First-principles data

The neutral Ti_Ta defect in orthorhombic TaTiSi4 in F222 (36 atoms/cell) was studied in GGA-PBE, where its D(E) averaged from about 0.4 eV below to about 0.4 eV above EF equals 0.274 states/eV per atom. orthorhombic ordered Zr0.75Ti0.25 in Imm2 was studied in WC, where its D(E) averaged from about 0.4 eV below to about 0.4 eV above EF equals 1.257 states/eV per atom. Within GGA-PBEsol, the neutral v_Co defect in tetragonal NiCoSi4 in P4/mmm (24 atoms/cell) is found to have a D(E) averaged from about 0.4 eV below to about 0.4 eV above EF of 0.230 states/eV per atom. The Ge_Al defect in rhombohedral AlInAsSb in R3m (sublattice concentration 1/7) was studied in WC, where its D(E) averaged from about 0.4 eV below to about 0.4 eV above EF equals 0.140 states/eV per atom. Within r2SCAN+rVV10, spinel Cr2FeO4 (remark: doubtful) is found to have a D(E) averaged from about 0.4 eV below to about 0.4 eV above EF of 0.385 states/eV per atom and a degree of spin polarisation around EF of 98.62 %. The Sn_In defect (site 6 of 6) in trigonal In6N5P in P3m1 (5.56% Sn doping) was studied in PBE+D3, where its D(E) averaged from about 0.4 eV below to about 0.4 eV above EF equals 0.086 states/eV per atom. P substituting for Sb in Ti3Sb in Pm-3n (12.5% P) was studied in optB88-vdW, where its D(E) averaged from about 0.4 eV below to about 0.4 eV above EF equals 1.435 states/eV per atom. Ta substituting for Zr in C15 ZrV2 in Fd-3m (1 in 8) was studied in GGA-PBEsol, where its D(E) averaged from about 0.4 eV below to about 0.4 eV above EF equals 1.708 states/eV per atom.